Relaxed structures from a DFT study of these cases:
- an O vacancy with added F near the interface of Al2O3 on In0.5Ga0.5As(110)
- an O vacancy near the interface of Al2O3 on In0.5Ga0.5As(110)

They can include metastable forms and reference structures, such as a clean host or a free molecule. Learned potentials proposed many of the starting structures, and made any amorphous part.

A periodic cell (Al60As54FGa30H4In24O90, charge -1), relaxed in HSE06:
263
Lattice="11.849 0 0 0 12.4576 0 0.4713 -0.3127 30.4117" pbc="T T T"
As 1.668 4.133 0.172
As 1.65 8.228 0.205
As 7.382 8.258 0.198
As 1.655 12.435 0.321
As 7.829 4.134 0.439
Ga 3.118 6.189 0.507
Ga 9.096 1.902 0.637
Ga 8.925 6.448 0.661
Ga 8.97 10.024 0.728
Ga 2.761 10.297 0.822
As 7.774 12.276 0.839
Ga 2.785 2.099 0.872
H 8.597 12.292 2.113
In 0.256 4.127 2.376
In 0.302 8.217 2.447
In 6.148 4.163 2.508
In 6.093 8.21 2.482
In 0.204 12.359 2.502
As 10.519 2.029 2.624
As 4.492 2.116 2.63
As 4.473 6.165 2.596
As 10.469 6.195 2.563
As 10.484 10.243 2.644
As 4.446 10.257 2.608
In 5.875 12.398 2.701
Ga 9.039 2.018 4.645
As 1.724 4.118 4.591
As 7.695 4.105 4.623
Ga 9.071 6.185 4.636
As 1.77 8.219 4.624
As 7.667 8.241 4.594
As 1.759 12.399 4.63
Ga 3.099 2.054 4.699
Ga 3.16 6.154 4.668
Ga 3.104 10.308 4.688
Ga 9.03 10.315 4.657
As 7.634 12.401 4.67
In 0.159 -0.048 6.7
As 10.403 2.017 6.719
In 0.147 4.096 6.681
In 6.1 4.095 6.715
As 4.5 6.161 6.734
As 10.407 6.172 6.721
In 0.146 8.248 6.674
In 6.092 8.237 6.693
As 4.504 10.322 6.716
As 10.408 10.334 6.707
In 6.08 -0.043 6.777
As 4.482 2.032 6.758
As 1.742 -0.049 8.783
As 7.678 -0.044 8.839
Ga 3.1 2.037 8.827
Ga 9.052 2.026 8.811
As 1.722 4.103 8.781
As 7.68 4.095 8.804
Ga 3.099 6.176 8.771
Ga 9.048 6.175 8.806
As 1.732 8.256 8.755
As 7.686 8.251 8.773
Ga 3.11 10.328 8.757
Ga 9.044 10.337 8.776
As 4.489 6.17 10.807
In 6.08 8.241 10.845
In 12 8.263 10.85
As 4.509 10.33 10.78
As 10.395 10.339 10.836
In 6.063 -0.025 10.91
In 12.004 -0.042 10.871
As 4.461 2.033 10.907
As 10.4 2.031 10.896
In 6.077 4.093 10.883
In 12.008 4.094 10.893
As 10.412 6.174 10.885
Ga 3.178 10.333 12.845
Ga 8.94 10.364 12.846
As 1.771 -0.076 12.932
Ga 3.136 6.18 12.863
As 7.638 8.24 12.941
As 1.778 8.265 12.89
As 7.612 -0.001 13.007
Ga 3.134 2.012 13.025
Ga 9.008 2.041 12.975
As 1.781 4.1 12.954
As 7.63 4.118 12.992
Ga 9.024 6.18 12.958
As 4.607 10.412 14.839
In 11.866 -0.095 14.879
In 11.966 8.342 14.925
As 10.287 10.306 14.855
As 10.467 2.064 14.993
In 12.056 4.113 15.043
As 4.415 6.172 14.959
As 10.453 6.187 14.997
In 6.02 8.233 15.024
In 6.029 4.09 15.101
As 4.467 2.013 15.161
In 6.248 0.016 15.297
Ga 2.633 6.464 16.658
Ga 3.054 10.357 16.707
As 1.623 -0.066 16.914
Ga 8.927 10.292 16.923
Ga 2.795 2.057 17.034
As 7.914 3.845 16.967
Ga 9.019 6.033 17.01
As 7.587 8.093 17.139
As 1.425 8.519 17.105
Ga 9.623 1.776 17.342
As 1.5 4.282 17.318
As 7.81 0.002 17.429
H 4.022 10.53 17.935
H 7.08 4.025 18.216
O 3.58 6.613 18.3
O 10.303 10.012 18.296
O 10.835 2.848 18.475
O 3.358 1.445 18.914
O 9.932 5.546 18.852
O 10.456 0.509 19.025
O 4.906 4.035 19.159
Al 11.321 4.476 19.162
Al 10.942 11.357 19.241
Al 2.076 0.125 19.306
Al 3.703 5.256 19.392
O 5.069 9.028 19.494
Al 3.784 7.832 19.56
Al 6.972 8.46 19.555
Al 9.701 9.108 19.724
O 8.01 9.874 19.678
O 0.765 11.189 19.722
O 8.716 7.665 19.866
Al 11.142 1.84 19.984
Al 3.958 2.671 20.024
O 6.224 11.546 20.082
Al 8.901 6.015 20.216
O 1.073 1.355 20.29
O 2.7 4.065 20.259
O 2.214 8.349 20.3
O 3.178 11.234 20.254
O 5.878 2.274 20.444
Al 6.173 3.992 20.407
O 0.624 5.667 20.394
Al 4.838 10.554 20.387
O 7.258 5.369 20.45
O 4.372 6.471 20.534
Al 1.842 10.081 20.517
O 11.236 8.563 20.65
Al 6.257 0.647 20.788
O 10.852 3.602 20.762
O 10.036 10.747 20.776
Al 8.037 11.178 20.786
Al 0.694 7.372 20.957
O 7.992 0.508 21.13
O 6.531 7.924 21.235
Al 1.618 4.65 21.542
Al 5.826 6.318 21.555
O 10.623 1.183 21.693
O 3.508 2.121 21.702
Al 1.813 1.798 21.815
O 5.416 4.507 21.926
O 9.657 5.907 21.869
Al 11.167 9.926 21.984
O 5.186 0.362 22.106
O 1.172 9.976 22.146
O 5.047 10.102 22.127
Al 8.966 1.399 22.244
Al 10.137 4.214 22.26
O 7.752 10.451 22.409
O 1.083 3.208 22.532
O 8.684 3.129 22.628
Al 6.587 9.064 22.596
O 0.676 7.078 22.672
O 2.636 5.38 22.773
O 1.379 0.512 22.979
Al 4.781 1.928 23.018
Al 11.431 0.421 23.066
Al 9.787 7.288 23.061
F 8.138 7.819 23.095
O 5.181 6.611 23.161
O 10.491 8.876 23.231
Al 4.783 11.505 23.247
O 11.017 11.24 23.303
Al 4.33 5.025 23.385
O 8.906 0.424 23.722
O 11.059 4.37 23.729
Al 1.941 9.637 23.703
O 6.421 1.941 23.891
Al 1.916 6.637 23.861
O 2.883 8.177 23.888
Al 7.943 11.357 23.949
Al 7.543 3.287 24.132
O 4.266 3.388 24.052
O 3.201 10.869 24.12
O 4.076 0.721 24.209
O 6.031 8.765 24.246
O 6.254 11.676 24.22
Al 0.412 3 24.295
O 11.136 1.557 24.374
Al 4.509 7.642 24.428
Al 2.329 0.567 24.49
Al 10.73 10.045 24.618
O 6.846 4.719 24.706
O 9.991 6.684 24.676
O 3.649 6.006 24.939
O 0.707 9.736 24.934
O 2.026 2.235 24.974
O 8.869 10.284 24.979
Al 9.459 1.275 25.232
Al 11.203 5.382 25.216
Al 5.974 0.66 25.273
O 8.776 2.913 25.365
O 0.887 6.405 25.379
Al 3.677 2.77 25.578
O 12.058 3.866 25.838
Al 6.51 8.489 25.935
Al 3.304 10.998 25.949
O 2.053 -0.21 26.039
O 7.694 0.481 25.977
O 7.465 6.984 26.148
Al 9.211 6.996 26.236
O 4.798 8.126 26.188
Al 6.796 5.284 26.336
O 4.898 11.441 26.33
O 5.006 1.798 26.361
O 10.764 10.286 26.408
O 2.981 3.976 26.733
Al 3.779 5.604 26.665
O 10.211 5.652 26.785
O 2.512 9.706 26.85
Al 0.655 9.939 26.78
Al 8.965 10.084 26.795
O 10.067 1.415 26.877
O 7.117 9.804 26.942
Al 1.168 6.799 27.118
Al 8.967 3.037 27.164
Al 1.304 3.664 27.2
O 5.344 5.375 27.178
O 9.42 8.357 27.324
O 7.722 4.293 27.509
O 2.875 6.947 27.455
Al 3.715 8.553 27.547
O 12.148 8.26 27.59
Al 7.896 0.33 27.731
Al 5.73 10.716 27.704
Al 1.755 0.327 27.793
O 0.931 1.979 27.801
O 0.752 5.249 27.949
O 0.497 11.468 27.959
O 9.059 11.462 27.981
Al 4.947 1.201 28.094
Al 11.078 1.851 28.228
O 6.263 -0.14 28.31
O 3.369 0.574 28.272
O 8.034 1.974 28.294
O 10.393 3.495 28.323
Al 10.873 5.191 28.35
O 4.719 9.569 28.517
Al 10.668 8.241 28.622
Al 10.716 11.474 28.762
Al 6.941 3.301 28.87
O 5.432 2.538 29.065
O 10.526 6.588 29.362
O 10.696 0.703 29.492
O 10.589 9.808 29.487
H 4.674 5.891 29.782
